Calculated properties

crystal, space group, system, method, change in net magnetic moment per vacancy [Bohr magnetons]
NaBiS2, R-3m, neutral sulfur-site vacancy (V_S), r2SCAN+rVV10, 0.00